Computed values

Calculations on migration of the O_C–Va_C pair in 4H-SiC (space group P6₃mc, no. 186) (path: the lowest for long-range travel within one plane, charge 0) with GGA-PBEsol (remark: a rival form or path lies close; not checked against measurements) yield a migration volume ΔVm = ∂Em/∂P of 2.2 Å³, a slope of migration energy vs. tensile biaxial strain in the (001) plane of -118 meV/%, a minimum strain derivative of the migration barrier over orientations, uniaxial stress along [100] (tensile strain positive) of -140 meV/% and a (∂Em/∂ε)_max over orientations, uniaxial stress along [100], tension positive of 12 meV/%.
Calculations on interstitial carbon diffusion in monoclinic HfO₂ (space group P2₁/c, no. 14) (path: the lowest for long-range travel within one plane, charge -2) with HSE (remark: a rival form or path lies close; not checked against measurements) yield a migration volume ΔVm = ∂Em/∂P of -0.1 Å³, a slope of migration energy vs. tensile biaxial strain in the (001) plane of 131 meV/% and a dE_m/dε (uniaxial stress ∥ [100], tensile ε > 0) of 57 meV/%.
Calculations on O migration by the vacancy mechanism in wurtzite AlN (space group P63mc) (path: the lowest for long-range travel within one plane, on N's site, paired with a vacancy of N, charge +2) with DD-r2SCAN (remark: the pair may not be bound; a rival form or path lies close; not checked against measurements) yield a migration volume ΔVm = ∂Em/∂P of 2.2 Å³, a slope of migration energy vs. tensile biaxial strain in the (001) plane of -58 meV/%, a minimum strain derivative of the migration barrier over orientations, uniaxial stress along [100] (tensile strain positive) of -71 meV/% and a (∂Em/∂ε)_max over orientations, uniaxial stress along [100], tension positive of 80 meV/%.
With GGA-PBEsol, we obtain for H migration by the interstitial mechanism in hexagonal La2O3 (space group P-3m1) (path: the lowest for long-range travel within one plane, charge +1) (remark: a rival form or path lies close; not checked against measurements) a migration volume ΔVm = ∂Em/∂P of -0.4 Å³, a slope of migration energy vs. tensile biaxial strain in the (001) plane of 121 meV/%, a minimum strain derivative of the migration barrier over orientations, uniaxial stress along [100] (tensile strain positive) of 15 meV/% and a (∂Em/∂ε)_max over orientations, uniaxial stress along [100], tension positive of 42 meV/%.
Calculations on migration of the Si_Ga–Va_Ga pair in cubic GaAs (path: the lowest for long-range travel, charge -2) with r²SCAN (remark: this method missed its lab check) yield a migration volume ΔVm = ∂Em/∂P of -0.8 Å³, a rate of change of the diffusion barrier with equibiaxial tensile strain in the (001) plane, lowest value over orientations of -48 meV/%, a strain derivative of the migration barrier for biaxial strain in the (001) plane (tensile positive), maximum over orientations of 108 meV/%, a minimum strain derivative of the migration barrier over orientations, uniaxial stress along [110] (tensile strain positive) of -28 meV/% and a (∂Em/∂ε)_max over orientations, uniaxial stress along [110], tension positive of 59 meV/%.
Calculations on Cr migration by the interstitial mechanism in HfZrO4 (space group Pc) (an ordered alloy, path: the lowest for long-range travel along one line, charge +3) with HSE (remark: a rival form or path lies close; not checked against measurements) yield a migration volume ΔVm = ∂Em/∂P of -3.3 Å³.
Calculations on migration of the Ru_W–Va_W pair in α-W (path: the lowest for long-range travel) with r²SCAN (remark: the same calculation in PBEsol missed its lab check) yield a migration volume ΔVm = ∂Em/∂P of 0.5 Å³, a rate of change of the diffusion barrier with equibiaxial tensile strain in the (110) plane, lowest value over orientations of -87 meV/%, a strain derivative of the migration barrier for biaxial strain in the (110) plane (tensile positive), maximum over orientations of 37 meV/%, a minimum strain derivative of the migration barrier over orientations, uniaxial stress along [100] (tensile strain positive) of -24 meV/% and a (∂Em/∂ε)_max over orientations, uniaxial stress along [100], tension positive of 5 meV/%.
With GGA-PBEsol, we obtain for interstitial chromium diffusion in monoclinic ZrO₂ (path: the lowest for long-range travel along one line, charge +3) (remark: a rival form or path lies close; not checked against measurements) a migration volume ΔVm = ∂Em/∂P of 3.6 Å³.
Calculations on Ni migration by the vacancy mechanism in Ta (space group Im-3m) (path: the lowest for long-range travel, on Ta's site, paired with a vacancy of Ta) with GGA-PBEsol (remark: this method missed its lab check) yield a migration volume ΔVm = ∂Em/∂P of 2.5 Å³, a rate of change of the diffusion barrier with equibiaxial tensile strain in the (110) plane, lowest value over orientations of -46 meV/%, a strain derivative of the migration barrier for biaxial strain in the (110) plane (tensile positive), maximum over orientations of -14 meV/% and a dE_m/dε (uniaxial stress ∥ [100], tensile ε > 0) of -8 meV/%.
With RPBE, we obtain for migration of the Au_Ti–Va_Ti pair in C54 TiSi₂ (path: the lowest for long-range travel along one line) (remark: a rival form or path lies close; not checked against measurements) a migration volume ΔVm = ∂Em/∂P of 9.2 Å³, a slope of migration energy vs. tensile biaxial strain in the (001) plane of -123 meV/% and a dE_m/dε (uniaxial stress ∥ [100], tensile ε > 0) of -67 meV/%.
Calculations on interstitial vanadium diffusion in C (space group Fd3̄m, no. 227) (path: the lowest for long-range travel, charge 0) with HSE (remark: a rival form or path lies close; the same calculation in r2SCAN missed its lab check) yield a migration volume ΔVm = ∂Em/∂P of 0.5 Å³, a slope of migration energy vs. tensile biaxial strain in the (001) plane of -27 meV/%, a minimum strain derivative of the migration barrier over orientations, uniaxial stress along [110] (tensile strain positive) of -240 meV/% and a (∂Em/∂ε)_max over orientations, uniaxial stress along [110], tension positive of 213 meV/%.
With GGA-PBEsol, we obtain for vacancy-mediated vanadium diffusion on the rhodium sublattice in fcc Rh (path: the lowest for long-range travel) (remark: a rival form or path lies close; this method missed its lab check) a migration volume ΔVm = ∂Em/∂P of 2.6 Å³, a rate of change of the diffusion barrier with equibiaxial tensile strain in the (111) plane, lowest value over orientations of -101 meV/%, a strain derivative of the migration barrier for biaxial strain in the (111) plane (tensile positive), maximum over orientations of -31 meV/%, a minimum strain derivative of the migration barrier over orientations, uniaxial stress along [100] (tensile strain positive) of -105 meV/% and a (∂Em/∂ε)_max over orientations, uniaxial stress along [100], tension positive of 25 meV/%.